Within r²SCAN+rVV10, the reaction HfCl4 → HfCl3* + Cl* (dissociative adsorption) on adsorbate-free amorphous HfO2 (1.19 nm² supercell) (remark: this method missed its lab check on barriers; a lower path may exist; one patch of a glass that a learned potential made) is found to have an activation energy E_a measured from the adsorbed state of 0.50 eV, a TS energy relative to isolated reactants of -2.32 eV and a reverse activation energy of 0.31 eV.
The reaction AsH2C(CH3)3(g) → AsHC(CH3)3* + H* (dissociative adsorption) at neighbouring atoms of two dimers in one row (bare Ge and bare Ge) on clean Ge(001)-2×1 (2.56 nm² cell) was studied in RPBE//r²SCAN+rVV10 (remark: r2SCAN+rVV10 missed its lab check on barriers), where its E_a from the adsorbed state equals 0.67 eV, its E_TS relative to separated reactants equals 0.42 eV and its reverse activation energy equals 0.80 eV.
Within HSE06-D3(BJ)//r²SCAN+rVV10, the reaction H* + H* → H2(g) (recombinative desorption) at two top atoms that surface each other across a trough (Ge-H and Ge-H) on H-passivated Si(110) (1.25 nm² surface cell) (remark: r2SCAN+rVV10 missed its lab check on barriers) is found to have a ΔE‡ of 1.85 eV and a ΔE‡_rev (adsorbed products) of 0.10 eV.
Within ωB97M-V//r²SCAN+rVV10, the reaction HfCl3* → HfCl2* + Cl* (further dissociation; following HfCl4 → HfCl3* + Cl*; the grafted Hf is bonded to three N of the surface) on β-Si3N4(0001), bare (1.50 nm² surface cell) (remark: not checked against measurements) is found to have a ΔE‡ of 0.68 eV and a reverse activation energy of 0.23 eV.
The reaction benzaldehyde → C7H6O(CH3)* (in which the surface's Si-C bond parts, with what it took from the surface in brackets) on SiOCH model surface of methylated a-SiO2 (2.8 Si-CH3/nm², 1.4 OH/nm²) (1.45 nm² supercell) was studied in ωB97M-V//r²SCAN+rVV10 (remark: r2SCAN+rVV10 missed its lab check on barriers; a lower, reacted state exists; one patch of a glass that a learned potential made; the slab may have a lower form), where its activation barrier relative to the adsorbed state equals 3.17 eV.
The reaction [C4H9S]* + W(CO)6 → [C4H9S]W(CO)5* + CO at a full inhibitor layer of butanethiol (bound by BuSH → C4H9S* + ½ H2; 5.6 per nm²) on bare TiN(100) slab (1.78 nm² supercell) was studied in r²SCAN+rVV10 (remark: not checked against measurements; from a constrained structure, not a true saddle; its electronic state is in doubt; the reference layer relaxed to a lower form), where its activation barrier relative to the adsorbed state equals 5.05 eV.
Within r²SCAN+rVV10, the etch step (*Si)(*SiH)2SiF + HCl(g) → (*Si)(*SiH)SiClF + *SiH2 (HCl breaking the Si-Si chain bond) on Si(110) surface with each topmost Si atom bonded to one H atom (1.25 nm² surface cell) (remark: this method missed its lab check on barriers) is found to have an E_a (from the adsorbed state) of 1.68 eV, a TS energy relative to isolated reactants of 1.46 eV and a reverse activation energy of 1.39 eV.
Within optB88-vdW//r²SCAN+rVV10, the reaction O-H* + MoCl5 → O-MoCl4* + HCl at a full inhibitor layer of butanethiol (bound by BuSH + OH* → C4H9S* + H2O; 3.1 per nm²) on amorphous Ta2O5 film surface with an areal OH density of 4.7/nm² (1.27 nm² supercell) (remark: not checked against measurements; from a constrained structure, not a true saddle; one patch of a glass that a learned potential made; the reference layer relaxed to a lower form; the slab has a lower form) is found to have an activation barrier relative to the adsorbed state of 1.31 eV.
Within RPBE//r²SCAN+rVV10, the ligand transfer F* + Al(CH3)3 → CH3* + AlF(CH3)2, which hands CH3 to the added Hf atom (originally bonded to 6 F) on HfF4(100) with one added HfF4 unit (1.52 nm² cell) (remark: r2SCAN+rVV10 missed its lab check on barriers; a lower path may exist) is found to have an E_a from the adsorbed state of 0.56 eV, a transition state energy with respect to the separated reactants of 0.14 eV, a barrier for the reverse step, starting from the adsorbed products of 1.11 eV and an effective activation energy E_a,eff (largest uphill climb from any state to a later one, desorption included) of 1.27 eV.
The reaction BuSH → SBu* + H* (by S-H scission; BuSH = butanethiol) on clean rhodium (111) surface (0.99 nm² supercell) was studied in rev-vdW-DF2//r²SCAN+rVV10 (remark: r2SCAN+rVV10 missed its lab check on barriers; its electronic state is in doubt; r2SCAN+rVV10's magnetism here may be an artefact), where its activation barrier relative to the adsorbed state equals 0.17 eV and its E_TS relative to the separated reactants equals -1.48 eV.
The reaction O-H* + Ti(NMe2)4 → O-Ti(NMe2)3* + HNMe2 (Ti(NMe2)4 = tetrakis(dimethylamido)titanium) on amorphous Al2O3 film surface with an areal OH density of 7.2/nm² (1.11 nm² supercell) was studied in rev-vdW-DF2//r²SCAN+rVV10 (remark: r2SCAN+rVV10 missed its lab check on barriers; one patch of a glass that a learned potential made; other bonds change too; the slab has a lower form), where its activation barrier relative to the adsorbed state equals 0.35 eV and its E_TS relative to the separated reactants equals -0.99 eV.
The ligand transfer F* + Al(C2H5)3 → C2H5* + AlF(C2H5)2, which hands C2H5 to a top Zn atom (originally bonded to 4 F and 1 O) on fluorinated w-ZnO(10-10) (11.9 F/nm²) (1.34 nm² surface cell) was studied in HSE06-D3(BJ)//r²SCAN+rVV10 (remark: r2SCAN+rVV10 missed its lab check on barriers; a higher saddle may lie on the way; a lower path may exist; a structure isn't fully relaxed; its electronic state is in doubt; the surface is metastable, as it has a lower form), where its E_a from the adsorbed state equals 0.01 eV.